DFT results

clean cobalt (0001) surface, ordered monolayer of the phosphonic acid C6H6F9O3P (R-PO(OH)2 → RPO3H* + ½ H2, R = 1H,1H,2H,2H-perfluorohexyl), areal density 2.72 nm⁻², 1-molecule supercell by rev-vdW-DF2 (remark: not checked against measurements; uncertain by about 0.2 μB) -> m_spin(coated FM slab) − m_spin(uncoated FM slab) 0.0 μB per molecule
clean nickel (111) surface, ordered monolayer of the phosphonic acid C12H27O3P (R-PO(OH)2 → RPO3H* + ½ H2, R = dodecyl), areal density 3.21 nm⁻², 1-molecule supercell by optB88-vdW on rev-vdW-DF2 geometries (remark: not checked against measurements; uncertain by about 0.2 μB) -> m_spin(coated FM slab) − m_spin(uncoated FM slab) 0.3 μB per molecule